DFT results

MACE-MPA-0 (machine-learned potential) gives a substitutional Pb impurity at the Si site (Pb_Si) (next to 3 Ge and 1 Sn) in trigonal Sn5Ge4Si3 [P3m1, trigonal] (site fraction 1/9) a substitution energy E_sub of 0.20 eV.

PET-OMat-S (machine-learned potential) predicts that W substituting for Zr in Hf3ZrRh2 [P4mm] (1 in 4) has a substitution energy E_sub of 1.15 eV.

DFT-LDA gives Si substituting for Ga (site 1 of 7) in Ga7P2Sb5 [Cm] (1 in 21) (remark: doubtful: it includes the strain energy of another functional's geometry) a substitution energy E_sub of 0.95 eV.

SevenNet-l3i5 (machine-learned potential) predicts that a substitutional Bi impurity at the Si site (Bi_Si) in trigonal Mg2SiO4 (dimagnesium silicate) [P-3m1, trigonal] (site fraction 1/6) has a substitution energy E_sub of 7.29 eV.

DFT (PBEsol) gives a substitutional W impurity at the Y site (W_Y) in y-YPS (site fraction 1/8) a substitution energy E_sub of 8.39 eV.

DFT-LDA predicts that a substitutional Br impurity at the Te site (Br_Te) in tetragonal PbTe2 [I4/mcm, tetragonal] (site fraction 1/16) (remark: doubtful: it includes the strain energy of another functional's geometry) has a substitution energy E_sub of -0.96 eV.

MACE-MPA-0 (machine-learned potential) predicts that a substitutional As impurity at the Se site (As_Se) (site 4 of 4) in monoclinic MoNbS2Se2 [Pm, monoclinic] (site fraction 1/8) (remark: doubtful: it includes the strain energy of another functional's geometry) has a substitution energy E_sub of 1.34 eV.

r2SCAN meta-GGA predicts that a substitutional Br impurity at the S site (Br_S) (next to 2 Sn and 1 Ti) in monoclinic Sn2TiZrS8 [P2/m, monoclinic] (site fraction 1/16) (remark: doubtful: it includes the strain energy of another functional's geometry) has a substitution energy E_sub of -0.71 eV.

SOGGA11 gives a substitutional Cu impurity at the Pt site (Cu_Pt) in orthorhombic PtYMg5 [Cmcm, orthorhombic] (site fraction 1/6) (remark: doubtful: it includes the strain energy of another functional's geometry) a substitution energy E_sub of 2.28 eV.

DFT-LDA gives a substitutional P impurity at the N site (P_N) in rhombohedral Ca2N (calcium subnitride) [R-3m, rhombohedral] (site fraction 1/16) a substitution energy E_sub of 1.09 eV.

rev-vdW-DF2 gives a substitutional Cl impurity at the S site (Cl_S) (site 1 of 7) in trigonal Mo2Nb2S7Se [P3m1, trigonal] (site fraction 1/21) a substitution energy E_sub of -0.73 eV.

r2SCAN meta-GGA gives a substitutional Ca impurity at the Ba site (Ca_Ba) in hexagonal BaKSb [P63/mmc, hexagonal] (site fraction 1/12) a substitution energy E_sub of 0.42 eV.